Simulation summary

YCoC in P4/mmm; DFT-r2SCAN; field gradient Vzz (Y): 15.0 ×10²¹ V/m²; field gradient's asymmetry (Y): 0.00; field gradient Vzz (Co): -8.21 ×10²¹ V/m²; field gradient's asymmetry (Co): 0.00; quadrupole coupling size (Co): 83.3 MHz; highest NQR line (Co): 17.9 MHz
NaCmTiO₄ in P4/nmm; DFT-r2SCAN; electrons per atom (filled shells, O 2p): 4.9; band centre from the valence band top (filled shells, O 2p): -2.97 eV
SrY2F8 in P4/mmm; r²SCAN shifted to the HSE06 gap; onset of direct absorption at 1 per μm: 9.63 eV; calculated onset above band gap: 0.65 eV; onset of direct absorption at 10 per μm: 10.25 eV; direct absorption at 589 nm: 0.00 per μm; efficiency of an ideal solar cell 0.5 μm thick by direct absorption: 0.0 %
Sr₂Zn₂In in Cmmm; DFT-r2SCAN; unscreened plasma energy of free electrons: 4.87 eV; least unscreened plasma energy over polarisations: 2.89 eV; lowest plasmon: 10.41 eV; plasmonic quality −ε1/ε2 at 633 nm: 0.79; sunlight absorbed by an opaque piece: 32 %; daylight through a 10 nm film: 44 %
MnIr4Ga3 in Pmmm, 193Ir Mössbauer spectrum; DFT-r2SCAN; mean isomer shift against Ir metal: -1.01 mm/s
CsLaCo₂Br₈ in R3̄; r²SCAN+U+rVV10; formation energy: -1.4 eV/atom
RbAu(IO₃)₄ in C2; DFT-r2SCAN; field gradient Vzz (Rb): -2.78 ×10²¹ V/m²; field gradient's asymmetry (Rb): 0.65; quadrupole coupling size (Rb): 8.98 MHz; highest NQR line (Rb): 4.79 MHz
MgZn₃Ga in P2₁/m; DFT-r2SCAN; mean Bader charge (Mg): 1.54 e; mean Bader charge (Zn): -0.37 e; mean Bader charge (Ga): -0.43 e